Simulation summary

Ru_4 on TiN(111) with the next N plane completely substituted by O (unreacted with the surface) was studied in r²SCAN+rVV10 (remark: this method missed its lab check; its magnetic state differs between methods; an idealized termination), where its energy of the heaped or upright form less the flat-lying form equals 0.11 eV. Within r²SCAN+rVV10, Ir_n (n = 3) on an α-cristobalite SiO2(101) slab carrying 4.9 surface Si-CH3 units per nm² (unreacted with the surface) (remark: this method missed its lab check; rests on an intact structure that is metastable against reacting with the surface) is found to have an energy of the heaped or upright form less the flat-lying form of -0.21 eV.